Relaxed structures from a DFT study of interstitial O near the interface of Si2N2O on Si(001)

They can include metastable forms and reference structures, such as a clean host or a free molecule. Learned potentials proposed many of the starting structures, and made any amorphous part.

A periodic cell (H8N50O26Si161, charge -1, net moment 1 μB), relaxed in r2SCAN:
245
Lattice="11.5491 0 0 0 11.5491 0 -0.0578 0.2343 28.0609" pbc="T T T"
O 7.409 7.45 0.108
N 11.419 0.171 0.163
N 3.629 3.369 0.496
Si 9.553 3.878 0.691
Si 6.605 11.458 0.724
Si 5.931 7.657 0.845
Si 1.481 0.305 0.909
Si 1.414 7.809 0.93
Si 9.776 0.062 1.006
Si 10.535 7.809 0.997
Si 5.227 3.722 1.059
Si 2.169 3.986 1.295
Si 9.686 5.855 2.045
Si 6.005 9.635 2.128
Si 1.946 9.81 2.095
Si 5.881 1.781 2.159
Si 9.562 2.044 2.237
Si 5.643 5.762 2.219
Si 9.804 9.655 2.28
Si 1.967 6.011 2.384
Si 1.738 2.029 2.471
Si 7.71 5.831 3.433
Si 3.949 9.753 3.408
Si 3.869 1.897 3.53
Si 7.69 1.969 3.619
Si 11.51 5.794 3.597
Si 7.833 9.617 3.59
Si 11.389 2.035 3.742
Si 3.867 5.945 3.714
Si 0.129 9.754 3.652
Si 3.862 3.885 4.88
Si 7.704 3.948 4.886
Si 7.727 7.702 4.929
Si 0.012 7.769 4.941
Si 3.904 7.904 4.949
Si 3.872 11.582 4.924
Si 7.735 11.571 4.941
Si 11.529 0.084 5.037
Si 11.504 3.955 5.036
Si 5.775 3.95 6.247
Si 1.949 0.082 6.31
Si 5.793 0.066 6.285
Si 1.947 3.907 6.271
Si 9.569 3.951 6.33
Si 1.951 7.795 6.289
Si 5.808 7.811 6.316
Si 9.634 7.764 6.318
Si 9.603 0.053 6.363
Si 5.774 2.027 7.611
Si 1.947 5.835 7.615
Si 5.753 5.849 7.639
Si 1.931 2.013 7.654
Si 9.593 2.017 7.667
Si 9.603 5.849 7.691
Si 1.912 9.711 7.664
Si 5.781 9.729 7.679
Si 9.591 9.684 7.701
Si -0.012 2.022 8.998
Si 3.855 2.048 8.991
Si 7.666 2.035 9.012
Si 0.019 5.816 8.987
Si 3.831 5.83 9.01
Si 7.662 5.847 9.026
Si -0.008 9.707 9.029
Si 3.84 9.732 9.025
Si 7.67 9.738 9.065
Si 0 7.738 10.324
Si 3.818 7.768 10.327
Si -0.021 0.116 10.364
Si 7.658 0.148 10.398
Si 3.832 0.151 10.36
Si -0.009 3.919 10.402
Si 3.811 3.925 10.419
Si 7.66 3.925 10.418
Si 7.642 7.778 10.357
Si 9.605 7.75 11.632
Si 9.602 0.139 11.718
Si 1.907 0.196 11.715
Si 5.711 7.738 11.696
Si 1.908 7.782 11.689
Si 5.725 0.165 11.755
Si 1.885 3.927 11.815
Si 5.726 3.908 11.788
Si 9.605 3.92 11.763
Si 5.678 9.704 12.944
Si 9.599 9.685 12.926
Si 1.884 9.771 12.938
Si 5.724 5.838 13.115
Si 1.896 5.901 13.112
Si 9.555 5.887 13.057
Si 5.704 2.039 13.246
Si 9.638 2.011 13.175
Si 1.867 2.025 13.257
Si 7.634 9.551 14.173
Si 3.766 9.738 14.299
Si 11.516 9.884 14.251
Si 11.465 6.043 14.388
Si 7.711 1.966 14.524
Si 3.82 5.837 14.504
Si 7.654 5.791 14.467
Si 3.768 2.021 14.695
Si 11.49 2.088 14.689
Si 11.477 8.07 15.642
Si 7.618 11.375 15.551
Si 7.547 7.768 15.716
Si 3.749 7.859 15.685
Si 11.511 4.24 15.843
Si 7.789 3.911 15.913
Si 3.769 11.471 15.876
Si 11.401 11.541 15.926
Si 3.75 4.037 16.071
Si 5.807 10.681 16.847
Si 9.497 8.263 16.881
Si 1.821 7.962 17.022
Si 5.601 8.169 17.061
Si 9.309 11.129 17.127
Si 5.829 3.686 17.192
Si 1.798 11.153 17.224
Si 9.705 4.461 17.328
Si 1.749 4.701 17.319
O 9.162 1.025 17.939
N 1.681 6.408 17.904
N 1.86 9.521 17.973
N 9.034 9.624 18.045
N 5.986 2.183 18.21
H 10.037 3.389 18.291
O 1.412 3.483 18.407
Si 9.749 6.645 18.443
O 5.265 7.259 18.435
N 1.909 0.694 18.569
N 6.217 4.683 18.619
Si 6.071 0.482 18.662
N 8.224 7.192 19.079
Si 8.736 1.421 19.434
Si 1.674 2.235 19.388
Si 5.422 5.965 19.439
Si 6.541 3.234 19.461
N 11.03 7.201 19.529
Si 8.247 8.882 19.483
N 4.782 11.204 19.545
Si 1.137 6.661 19.571
Si 3.274 0.405 19.686
Si 1.625 9.574 19.692
N 7.386 0.451 19.841
N 3.325 2.11 19.938
N 8.142 2.978 19.896
H 7.864 6.688 19.883
O 6.765 9.404 20.018
N 4.074 5.132 20.084
O 0.053 9.783 20.079
N 2.085 8.04 20.303
O 10.016 1.09 20.369
N 1.312 5.338 20.465
Si 4.078 3.456 20.666
Si 10.844 8.466 20.684
N 2.487 10.751 20.651
O 5.658 3.064 20.837
O 6.238 6.476 20.825
Si 5.398 10.037 20.75
N 0.785 2.276 20.948
N 9.212 8.82 20.927
Si 2.752 5.416 21.203
Si 10.734 1.993 21.503
N 4.679 8.589 21.453
Si 7.32 0.317 21.555
Si 8.313 3.214 21.6
O 9.911 3.393 21.68
Si 3.001 8.149 21.789
N 3.024 3.858 21.918
N 5.804 11.233 21.997
H 7.604 4.402 22.056
Si 5.863 7.448 22.09
Si 1.491 3.256 22.187
O -0.042 8.176 22.154
Si 2.351 10.891 22.323
N 8.496 10.931 22.337
N 7.884 1.742 22.435
N 2.939 6.578 22.495
Si 8.635 9.256 22.464
O 0.385 4.389 22.602
N 7.17 8.362 22.787
O 3.428 0.416 22.859
O 0.965 11.452 22.902
N 2.559 9.335 22.97
H 6.203 2.438 23.094
N 10.523 1.349 23.151
Si 4.982 0.478 23.285
Si 8.945 0.667 23.372
N 5.335 6.398 23.482
N 5.344 2.161 23.564
Si 11.074 8.015 23.706
H 6.814 8.68 23.689
N 1.546 2.474 23.752
Si 0.517 1.115 23.877
Si 11.268 4.944 23.92
N 10.463 6.437 23.858
N 9.725 9.111 23.872
O 7.907 5.709 24.038
Si 3.681 6.066 23.974
N 3.598 4.367 24.492
Si 6.442 5.885 24.621
Si 2.13 9.361 24.62
Si 4.786 3.222 24.751
N 0.851 8.164 24.828
N 5.276 11.396 24.843
Si 2.061 3.659 24.901
N 10 4.237 24.924
N 1.076 5.079 24.911
Si 9.28 5.814 24.874
N 8.456 11.51 24.914
H 1.635 10.65 24.988
H 4.93 10.48 25.11
O 6.173 4.26 25.218
Si 9.194 9.987 25.25
N 3.217 6.853 25.441
O 0.578 0.741 25.452
O 3.459 9.364 25.661
O 6.486 6.9 25.874
Si 1.531 7.036 25.953
Si 5.462 0.93 26.128
N 4.327 2.234 26.105
O 8.079 9.089 26.056
N 6.928 1.897 26.202
O 9.013 6.634 26.249
O 10.41 10.46 26.245
N 9.828 1.663 26.318
N 0.75 5.595 26.265
Si 8.31 0.901 26.395
Si 9.885 3.36 26.382
N 1.81 3.189 26.509
Si 11.015 0.42 26.558
Si 7.762 7.611 26.618
Si 3.58 8.058 26.639
Si 6.944 3.525 26.698
N 8.476 3.918 27.23
Si 3.111 2.455 27.316
Si 0.883 4.319 27.449
N 2.039 7.86 27.403
O 5.504 11.61 27.499
N 10.856 3.813 27.715
O 5.937 4.221 27.699
O 4.8 8.121 27.67
H 10.057 8.228 27.654
O 2.592 0.986 27.859
N 8.202 11.776 28.024

A periodic cell (H8N50O26Si161, charge -2), relaxed in r2SCAN:
245
Lattice="11.5491 0 0 0 11.5491 0 -0.0578 0.2343 28.0609" pbc="T T T"
O 7.409 7.45 0.105
N 11.421 0.169 0.16
N 3.629 3.366 0.483
Si 9.555 3.878 0.699
Si 6.613 11.457 0.733
Si 1.484 0.301 0.91
Si 5.933 7.654 0.852
Si 1.413 7.806 0.932
Si 9.778 0.06 1.01
Si 10.542 7.804 0.998
Si 5.226 3.715 1.061
Si 2.174 3.985 1.294
Si 9.695 5.851 2.043
Si 6.003 9.634 2.127
Si 1.947 9.807 2.093
Si 5.88 1.776 2.159
Si 9.568 2.044 2.236
Si 5.65 5.754 2.215
Si 9.802 9.651 2.279
Si 1.97 6.01 2.382
Si 1.742 2.027 2.468
Si 7.716 5.832 3.425
Si 3.951 9.752 3.402
Si 3.871 1.904 3.53
Si 7.692 1.968 3.613
Si 11.514 5.798 3.595
Si 7.832 9.618 3.586
Si 11.394 2.029 3.738
Si 3.872 5.944 3.711
Si 0.129 9.751 3.65
Si 3.861 3.887 4.886
Si 7.705 3.95 4.882
Si 7.727 7.701 4.928
Si 0.014 7.769 4.947
Si 3.907 7.904 4.948
Si 3.873 11.582 4.921
Si 7.734 11.571 4.938
Si 11.532 0.082 5.038
Si 11.507 3.953 5.031
Si 5.778 3.952 6.247
Si 1.952 0.083 6.31
Si 5.793 0.069 6.283
Si 1.945 3.911 6.274
Si 9.571 3.951 6.325
Si 1.956 7.796 6.29
Si 5.81 7.813 6.317
Si 9.634 7.767 6.318
Si 9.603 0.055 6.361
Si 5.774 2.028 7.609
Si 1.943 5.84 7.616
Si 5.755 5.852 7.636
Si 1.93 2.015 7.653
Si 9.595 2.018 7.663
Si 9.603 5.85 7.685
Si 1.916 9.713 7.661
Si 5.778 9.73 7.676
Si 9.589 9.685 7.695
Si -0.013 2.025 8.998
Si 7.667 2.036 9.01
Si 3.856 2.052 8.99
Si 0.015 5.822 8.988
Si 3.83 5.832 9.009
Si 7.662 5.847 9.022
Si -0.008 9.71 9.025
Si 3.842 9.735 9.025
Si 7.671 9.739 9.061
Si -0.003 7.744 10.326
Si 3.818 7.77 10.327
Si -0.021 0.117 10.364
Si 7.658 0.147 10.396
Si 3.831 0.152 10.358
Si -0.011 3.923 10.403
Si 3.809 3.926 10.419
Si 7.659 3.928 10.417
Si 7.641 7.779 10.355
Si 9.603 7.754 11.633
Si 9.601 0.141 11.716
Si 1.907 0.201 11.713
Si 5.725 0.167 11.75
Si 5.711 7.739 11.693
Si 1.907 7.785 11.688
Si 1.885 3.93 11.812
Si 5.725 3.909 11.784
Si 9.604 3.922 11.761
Si 5.677 9.707 12.941
Si 9.595 9.689 12.927
Si 1.883 9.776 12.936
Si 5.723 5.839 13.112
Si 1.895 5.903 13.109
Si 9.554 5.888 13.056
Si 5.702 2.04 13.242
Si 9.637 2.013 13.173
Si 1.865 2.029 13.255
Si 7.63 9.555 14.175
Si 3.765 9.74 14.299
Si 11.515 9.885 14.251
Si 11.466 6.043 14.387
Si 7.708 1.968 14.524
Si 3.819 5.839 14.504
Si 7.652 5.794 14.467
Si 3.767 2.024 14.694
Si 11.488 2.09 14.69
Si 11.476 8.069 15.639
Si 7.613 11.38 15.552
Si 7.544 7.77 15.715
Si 3.748 7.861 15.684
Si 11.51 4.239 15.842
Si 7.788 3.913 15.912
Si 3.767 11.475 15.875
Si 11.399 11.542 15.926
Si 3.748 4.038 16.069
Si 5.804 10.681 16.846
Si 9.496 8.264 16.878
Si 1.82 7.962 17.018
Si 5.599 8.171 17.061
Si 9.307 11.129 17.123
Si 5.827 3.685 17.187
Si 1.796 11.154 17.221
Si 9.704 4.464 17.325
Si 1.749 4.701 17.314
O 9.16 1.025 17.94
N 1.68 6.408 17.905
N 1.859 9.522 17.974
N 9.032 9.626 18.047
N 5.984 2.182 18.212
H 10.034 3.397 18.294
O 1.415 3.486 18.409
Si 9.748 6.647 18.44
O 5.264 7.258 18.437
N 1.908 0.692 18.57
N 6.215 4.681 18.62
Si 6.068 0.48 18.66
N 8.223 7.193 19.081
Si 8.733 1.42 19.432
Si 1.674 2.234 19.385
Si 5.421 5.964 19.438
Si 6.539 3.232 19.46
N 11.029 7.201 19.53
Si 8.247 8.883 19.481
N 4.78 11.203 19.549
Si 1.136 6.661 19.569
Si 3.272 0.404 19.686
Si 1.625 9.573 19.691
N 7.383 0.45 19.841
N 3.324 2.108 19.939
N 8.139 2.976 19.896
H 7.865 6.689 19.887
O 6.766 9.403 20.023
N 4.073 5.131 20.085
O 0.053 9.783 20.082
N 2.085 8.04 20.304
O 10.013 1.089 20.369
N 1.31 5.34 20.467
Si 4.077 3.455 20.665
Si 10.844 8.465 20.684
N 2.486 10.75 20.651
O 5.657 3.065 20.838
O 6.236 6.474 20.825
Si 5.397 10.036 20.752
N 0.783 2.276 20.946
N 9.213 8.818 20.927
Si 2.75 5.415 21.202
Si 10.732 1.992 21.501
N 4.679 8.588 21.454
Si 7.319 0.315 21.555
Si 8.311 3.211 21.6
O 9.909 3.392 21.677
Si 3.001 8.147 21.789
N 3.021 3.857 21.916
N 5.805 11.231 21.999
H 7.602 4.399 22.057
Si 5.864 7.446 22.091
Si 1.489 3.255 22.185
O -0.042 8.175 22.154
Si 2.35 10.888 22.324
N 8.497 10.929 22.335
N 7.883 1.74 22.435
N 2.941 6.576 22.494
Si 8.636 9.255 22.464
O 0.381 4.386 22.6
N 7.172 8.359 22.787
O 3.428 0.411 22.861
O 0.964 11.45 22.9
N 2.558 9.332 22.969
N 10.522 1.347 23.148
H 6.195 2.44 23.085
Si 4.983 0.476 23.287
Si 8.945 0.665 23.372
N 5.336 6.395 23.482
N 5.34 2.16 23.56
N 1.546 2.472 23.748
Si 11.075 8.014 23.707
H 6.826 8.662 23.699
Si 0.516 1.113 23.876
Si 11.269 4.943 23.921
N 10.463 6.436 23.856
N 9.726 9.111 23.87
O 7.908 5.706 24.035
Si 3.681 6.063 23.974
N 3.599 4.363 24.489
Si 6.444 5.88 24.621
Si 2.133 9.358 24.621
Si 4.787 3.218 24.752
N 0.853 8.161 24.828
N 5.277 11.395 24.844
Si 2.061 3.656 24.9
N 10.002 4.236 24.92
N 1.079 5.078 24.907
Si 9.281 5.81 24.873
N 8.456 11.508 24.911
H 1.639 10.648 24.985
H 4.93 10.479 25.111
O 6.172 4.257 25.213
Si 9.194 9.987 25.249
O 0.578 0.737 25.448
N 3.22 6.852 25.439
O 3.464 9.36 25.658
O 6.489 6.897 25.87
Si 1.535 7.035 25.957
O 8.078 9.085 26.048
Si 5.465 0.928 26.133
N 4.326 2.228 26.101
N 6.929 1.895 26.195
O 9.014 6.634 26.245
O 10.412 10.459 26.238
N 9.83 1.663 26.308
N 0.755 5.592 26.262
Si 8.312 0.9 26.394
Si 9.885 3.359 26.382
N 1.807 3.184 26.504
Si 11.016 0.42 26.558
Si 7.764 7.609 26.619
Si 3.584 8.056 26.641
Si 6.946 3.521 26.7
N 8.477 3.918 27.224
Si 3.109 2.451 27.314
N 2.043 7.859 27.402
Si 0.884 4.316 27.451
O 5.512 11.609 27.501
N 10.856 3.813 27.71
O 5.933 4.212 27.694
O 4.808 8.117 27.664
H 10.056 8.228 27.656
O 2.59 0.98 27.85
N 8.208 11.775 28.017

A periodic cell (H8N50O26Si161), relaxed in HSE06:
245
Lattice="11.5491 0 0 0 11.5491 0 -0.0578 0.2343 28.0609" pbc="T T T"
O 7.414 7.449 0.094
N 11.432 0.162 0.153
N 3.648 3.358 0.509
Si 9.578 3.867 0.678
Si 6.62 11.461 0.707
Si 5.94 7.652 0.826
Si 1.49 0.302 0.898
Si 1.429 7.799 0.922
Si 9.795 0.058 0.986
Si 10.543 7.802 1.004
Si 5.244 3.718 1.059
Si 2.182 3.976 1.286
Si 9.693 5.845 2.052
Si 6.024 9.631 2.117
Si 1.957 9.804 2.088
Si 5.903 1.778 2.165
Si 9.577 2.033 2.232
Si 5.652 5.764 2.217
Si 9.824 9.657 2.276
Si 1.979 6 2.38
Si 1.75 2.021 2.467
Si 7.72 5.821 3.441
Si 3.96 9.749 3.404
Si 3.883 1.88 3.521
Si 7.709 1.963 3.624
Si 11.524 5.779 3.595
Si 7.847 9.609 3.585
Si 0.145 9.75 3.646
Si 11.402 2.034 3.743
Si 3.877 5.939 3.71
Si 3.879 3.875 4.865
Si 7.721 3.939 4.889
Si 7.742 7.696 4.923
Si 0.025 7.762 4.926
Si 3.914 7.897 4.939
Si 3.886 11.574 4.92
Si 7.752 11.562 4.936
Si -0.006 0.078 5.029
Si 11.519 3.948 5.039
Si 5.787 3.938 6.241
Si 1.962 0.073 6.302
Si 5.808 0.054 6.278
Si 1.968 3.893 6.261
Si 9.585 3.942 6.33
Si 1.961 7.785 6.279
Si 5.82 7.8 6.306
Si 9.65 7.752 6.311
Si 9.62 11.592 6.359
Si 1.949 2.003 7.648
Si 5.791 2.017 7.606
Si 1.967 5.823 7.606
Si 5.766 5.838 7.633
Si 9.607 2.006 7.664
Si 9.618 5.84 7.69
Si 1.921 9.701 7.658
Si 5.799 9.719 7.674
Si 9.608 9.674 7.699
Si 0.004 2.01 8.99
Si 3.87 2.035 8.985
Si 7.681 2.025 9.007
Si 0.038 5.801 8.977
Si 3.846 5.819 9.004
Si 7.676 5.838 9.021
Si 0.006 9.695 9.026
Si 3.853 9.72 9.015
Si 7.686 9.727 9.061
Si 0.018 7.723 10.313
Si 3.832 7.758 10.317
Si -0.007 0.105 10.356
Si 3.848 0.139 10.352
Si 7.673 0.137 10.392
Si 0.007 3.905 10.394
Si 3.827 3.914 10.411
Si 7.674 3.915 10.41
Si 7.656 7.767 10.351
Si 9.623 7.734 11.621
Si 9.617 0.127 11.712
Si 1.921 0.181 11.707
Si 5.738 0.152 11.75
Si 5.724 7.73 11.688
Si 1.923 7.767 11.681
Si 1.9 3.912 11.809
Si 5.74 3.897 11.782
Si 9.621 3.908 11.756
Si 5.692 9.694 12.94
Si 9.617 9.671 12.916
Si 1.9 9.757 12.929
Si 9.571 5.875 13.049
Si 5.736 5.831 13.104
Si 1.911 5.889 13.105
Si 1.882 2.01 13.249
Si 5.717 2.028 13.24
Si 9.653 1.998 13.168
Si 7.651 9.539 14.161
Si -0.017 9.871 14.242
Si 3.779 9.723 14.292
Si 11.48 6.032 14.38
Si 7.725 1.955 14.514
Si 3.834 5.824 14.494
Si 7.666 5.783 14.452
Si 3.781 2.005 14.685
Si 11.505 2.073 14.68
Si 7.631 11.361 15.54
Si 11.49 8.06 15.635
Si 3.758 7.845 15.678
Si 7.561 7.76 15.703
Si -0.026 4.228 15.834
Si 7.796 3.905 15.898
Si 3.781 11.453 15.869
Si 11.416 11.524 15.919
Si 3.762 4.022 16.058
Si 5.821 10.662 16.84
Si 9.506 8.258 16.874
Si 1.832 7.948 17.02
Si 5.617 8.152 17.047
Si 9.321 11.118 17.118
Si 5.841 3.667 17.187
Si 1.814 11.135 17.225
Si 9.709 4.46 17.308
Si 1.761 4.687 17.313
O 9.177 1.006 17.934
N 1.692 6.392 17.895
N 1.876 9.505 17.966
N 9.048 9.614 18.029
N 6.001 2.168 18.199
H 10.023 3.385 18.27
O 1.43 3.46 18.387
Si 9.764 6.641 18.433
O 5.29 7.234 18.411
N 1.931 0.677 18.565
N 6.227 4.66 18.608
Si 6.086 0.469 18.657
N 8.242 7.19 19.065
Si 8.748 1.408 19.427
Si 1.691 2.222 19.382
Si 5.439 5.948 19.427
Si 6.553 3.213 19.454
N 11.046 7.181 19.519
Si 8.266 8.877 19.471
N 4.8 11.193 19.536
Si 1.152 6.644 19.565
Si 3.29 0.391 19.682
Si 1.644 9.556 19.687
N 7.396 0.442 19.833
N 3.337 2.095 19.935
N 8.155 2.964 19.883
H 7.871 6.688 19.864
O 6.785 9.401 20.005
N 4.093 5.116 20.074
O 0.075 9.762 20.071
N 2.1 8.021 20.295
O 10.026 1.081 20.362
N 1.337 5.32 20.455
N 2.513 10.73 20.644
Si 4.092 3.443 20.657
Si 10.861 8.449 20.672
Si 5.419 10.031 20.743
O 5.67 3.049 20.827
O 6.25 6.466 20.808
N 0.796 2.273 20.935
N 9.232 8.815 20.911
Si 2.776 5.407 21.191
N 4.699 8.582 21.441
Si 7.335 0.306 21.547
Si 10.746 1.984 21.491
Si 8.326 3.197 21.587
O 9.921 3.379 21.668
Si 3.023 8.14 21.775
N 3.04 3.851 21.91
H 7.618 4.384 22.048
N 5.822 11.224 21.992
Si 5.88 7.437 22.074
O -0.039 8.154 22.145
Si 1.498 3.262 22.167
Si 2.375 10.877 22.317
N 8.508 10.918 22.332
N 7.901 1.727 22.426
Si 8.651 9.244 22.449
N 2.97 6.569 22.479
O 0.388 4.385 22.596
N 7.188 8.347 22.769
O 3.453 0.396 22.857
O 0.993 11.45 22.889
N 2.575 9.319 22.961
N 10.541 1.336 23.136
H 6.242 2.408 23.115
Si 5.004 0.465 23.285
Si 8.966 0.656 23.356
N 5.355 6.391 23.475
N 5.377 2.145 23.58
N 1.557 2.475 23.737
Si 11.084 8.005 23.697
H 6.83 8.668 23.667
Si 0.536 1.11 23.858
Si 11.286 4.935 23.92
N 10.48 6.427 23.869
N 9.737 9.102 23.86
O 7.925 5.689 24.042
Si 3.701 6.058 23.96
N 3.622 4.36 24.483
Si 6.461 5.881 24.614
Si 2.14 9.346 24.607
Si 4.811 3.218 24.752
N 0.86 8.154 24.819
N 5.289 11.387 24.846
Si 2.085 3.65 24.885
N 10.021 4.232 24.931
N 1.095 5.066 24.911
Si 9.296 5.803 24.877
N 8.479 11.509 24.907
H 1.64 10.638 24.963
H 4.918 10.484 25.121
O 6.19 4.258 25.23
Si 9.21 9.982 25.236
O 0.587 0.73 25.434
N 3.227 6.85 25.426
O 3.458 9.358 25.664
O 6.502 6.902 25.86
Si 1.543 7.025 25.935
O 8.104 9.082 26.049
Si 5.483 0.932 26.116
N 4.353 2.238 26.112
N 6.95 1.893 26.203
N 0.781 5.575 26.246
O 10.417 10.455 26.241
N 9.846 1.658 26.322
O 9.02 6.622 26.251
Si 8.33 0.895 26.386
Si 9.905 3.353 26.381
Si 11.03 0.41 26.541
N 1.84 3.184 26.5
Si 7.775 7.607 26.604
Si 3.582 8.048 26.629
Si 6.963 3.518 26.698
N 8.498 3.904 27.241
Si 3.133 2.452 27.315
Si 0.908 4.309 27.43
N 2.042 7.84 27.396
O 5.519 11.621 27.495
N 10.881 3.809 27.712
O 5.971 4.211 27.716
O 4.794 8.101 27.67
H 10.07 8.204 27.66
O 2.607 0.989 27.866
N 8.217 11.777 28.024

A periodic cell (H8N50O26Si161, charge -1, net moment 1 μB), relaxed in HSE06:
245
Lattice="11.5491 0 0 0 11.5491 0 -0.0578 0.2343 28.0609" pbc="T T T"
N 11.365 0.261 0.09
O 7.362 7.514 0.12
N 3.566 3.404 0.513
Si 6.58 11.522 0.686
Si 9.55 3.875 0.774
Si 5.897 7.703 0.848
Si 9.753 0.118 0.931
Si 1.387 0.413 0.866
Si 5.173 3.753 1.031
Si 10.529 7.822 1.015
Si 1.415 7.87 0.963
Si 2.123 4.067 1.284
Si 9.679 5.875 2.09
Si 5.987 9.691 2.116
Si 1.914 9.899 2.078
Si 5.857 1.824 2.156
Si 5.62 5.79 2.214
Si 9.796 9.707 2.237
Si 9.558 2.037 2.282
Si 1.969 6.064 2.419
Si 1.697 2.099 2.461
Si 7.69 5.848 3.448
Si 3.923 9.799 3.399
Si 3.838 1.914 3.509
Si 7.663 1.983 3.627
Si 11.509 5.812 3.622
Si 7.825 9.644 3.567
Si 0.107 9.79 3.635
Si 3.869 5.971 3.732
Si 11.38 2.05 3.776
Si 3.856 0.062 4.921
Si 3.857 3.896 4.87
Si 7.697 3.958 4.892
Si 7.719 7.73 4.914
Si 0.006 7.799 4.929
Si 3.895 7.938 4.941
Si 7.722 11.582 4.937
Si 11.526 0.093 5.046
Si 11.502 3.969 5.057
Si 5.767 3.945 6.245
Si 1.944 0.08 6.315
Si 5.782 0.067 6.277
Si 1.952 3.903 6.274
Si 9.562 3.952 6.335
Si 1.944 7.805 6.282
Si 5.802 7.825 6.306
Si 9.627 7.771 6.307
Si 9.594 0.057 6.358
Si 5.778 2.021 7.613
Si 1.954 5.836 7.609
Si 5.751 5.85 7.627
Si 1.936 2.007 7.66
Si 9.592 2.012 7.669
Si 9.601 5.852 7.685
Si 1.912 9.708 7.67
Si 5.782 9.734 7.678
Si 9.591 9.687 7.697
Si -0.011 2.004 8.997
Si 3.861 2.025 8.995
Si 7.669 2.012 9.015
Si 0.022 5.798 8.974
Si 3.838 5.819 9.005
Si 7.662 5.832 9.016
Si -0.01 9.694 9.027
Si 3.843 9.717 9.024
Si 7.674 9.731 9.058
Si 0.006 7.717 10.309
Si 3.833 7.752 10.323
Si 7.652 7.764 10.333
Si -0.018 0.095 10.365
Si 3.844 0.126 10.366
Si 7.668 0.123 10.407
Si -0.004 3.899 10.394
Si 3.824 3.906 10.412
Si 7.667 3.904 10.408
Si 9.609 7.719 11.612
Si 9.613 0.099 11.731
Si 1.913 0.154 11.715
Si 1.916 7.748 11.672
Si 5.738 7.719 11.68
Si 5.735 0.121 11.768
Si 1.895 3.89 11.804
Si 5.74 3.874 11.784
Si 9.612 3.884 11.759
Si 9.614 9.633 12.931
Si 1.897 9.722 12.933
Si 9.557 5.858 13.035
Si 5.709 9.657 12.963
Si 5.76 5.818 13.085
Si 1.912 5.867 13.092
Si 1.881 1.984 13.246
Si 5.721 1.999 13.246
Si 9.648 1.973 13.18
Si 7.666 9.518 14.205
Si 3.78 9.652 14.29
Si -0.015 9.796 14.255
Si 11.471 5.994 14.351
Si 7.723 1.927 14.533
Si 3.859 5.802 14.452
Si 7.67 5.764 14.46
Si 3.781 1.96 14.68
Si 11.51 2.023 14.682
Si 7.648 11.343 15.59
Si 7.577 7.725 15.737
Si 3.755 7.776 15.701
Si 11.5 7.977 15.659
Si -0.033 4.198 15.801
Si 3.793 11.383 15.844
Si 7.798 3.883 15.906
Si 11.414 11.453 15.913
Si 3.81 4.01 15.999
Si 9.531 8.196 16.918
Si 5.821 10.639 16.864
Si 1.828 7.825 17.076
Si 5.615 8.12 17.068
Si 5.851 3.654 17.209
Si 1.807 4.671 17.206
Si 1.829 11.001 17.168
Si 9.345 11.09 17.173
Si 9.72 4.406 17.308
O 9.283 0.963 18.014
N 1.678 6.274 18.014
N 1.88 9.387 17.966
N 9.072 9.562 18.044
N 6.024 2.157 18.198
H 10.057 3.323 18.252
O 1.58 3.449 18.252
N 1.969 0.583 18.447
O 5.256 7.202 18.424
Si 9.747 6.555 18.474
N 6.194 4.644 18.637
Si 6.099 0.462 18.677
N 8.23 7.133 19.078
Si 1.684 2.135 19.175
Si 8.803 1.411 19.494
Si 6.562 3.194 19.479
Si 5.407 5.93 19.459
Si 8.268 8.827 19.481
N 4.809 11.168 19.545
Si 3.273 0.313 19.632
N 11.005 6.981 19.649
Si 1.105 6.487 19.689
Si 1.619 9.421 19.68
N 7.419 0.444 19.824
N 3.303 2.024 19.846
N 8.166 2.973 19.915
H 7.841 6.646 19.88
O 6.779 9.36 19.935
O 0.044 9.594 20.028
N 4.035 5.087 20.094
N 2.064 7.871 20.338
O 9.988 1.107 20.519
N 0.628 2.413 20.473
Si 4.04 3.348 20.621
N 2.462 10.643 20.57
Si 10.824 8.338 20.734
Si 5.455 10.002 20.732
O 5.621 3.01 20.804
N 1.306 5.212 20.789
O 6.196 6.464 20.832
N 9.209 8.758 20.93
Si 2.92 5.38 21.378
N 4.674 8.596 21.431
Si 7.383 0.313 21.542
Si 1.294 3.62 21.51
Si 10.827 2.045 21.614
Si 8.351 3.2 21.641
O 9.937 3.443 21.745
Si 3.023 8.141 21.801
N 2.975 3.718 21.897
N 5.915 11.139 21.963
H 7.59 4.37 22.072
Si 5.857 7.457 22.108
O 11.474 8.108 22.204
Si 2.362 10.882 22.247
N 8.541 10.924 22.314
N 7.884 1.728 22.451
N 3.066 6.597 22.532
Si 8.639 9.267 22.461
O 3.579 0.239 22.722
O 0.519 2.828 22.747
N 7.142 8.438 22.731
O 1.125 11.732 22.767
N 2.47 9.329 22.927
Si 5.088 0.344 23.238
N 10.527 1.224 23.185
H 6.165 2.46 23.295
Si 8.973 0.647 23.374
N 5.257 2.044 23.454
N 5.375 6.484 23.519
H 6.778 8.756 23.627
Si 0.654 1.407 23.746
Si 11.071 8.088 23.782
N 1.209 4.945 23.925
O 7.959 6 23.88
N 9.715 9.165 23.867
Si 3.768 6.085 24.052
N 10.519 6.561 24.139
N 2.373 2.299 24.168
Si 4.095 2.764 24.409
N 3.779 4.425 24.507
Si 6.54 6.028 24.642
Si 2.127 9.44 24.602
Si 2.127 3.952 24.824
Si 11.444 5.31 24.795
Si 9.2 5.88 24.877
N 0.859 8.287 24.88
H 1.681 10.786 24.875
N 5.328 11.393 24.851
N 8.42 11.535 24.924
N 10.001 4.372 25.13
Si 9.247 10.068 25.249
H 5.049 10.475 25.17
O 6.589 4.558 25.345
O 0.594 1.049 25.365
N 3.16 6.842 25.5
O 3.446 9.375 25.636
O 6.468 7.239 25.745
Si 1.471 7.127 26.02
Si 5.44 1.012 26.099
N 4.2 2.186 26.067
O 10.54 10.594 26.106
N 6.884 1.988 26.179
O 8.269 9.171 26.197
N 9.773 1.74 26.297
O 8.833 6.572 26.314
Si 11.035 0.579 26.436
Si 8.256 0.977 26.359
N 0.447 5.862 26.396
Si 9.822 3.417 26.511
N 1.81 3.535 26.461
Si 7.743 7.717 26.629
Si 3.561 8.085 26.641
Si 6.928 3.651 26.667
Si 3.019 2.586 27.242
N 8.431 3.863 27.434
Si 0.804 4.538 27.447
N 2.042 7.93 27.448
O 5.476 11.687 27.486
O 5.856 4.235 27.688
O 4.759 8.16 27.695
H 10.078 8.174 27.66
O 2.416 1.153 27.796
N 10.863 3.826 27.808
N 8.168 0.298 28.009
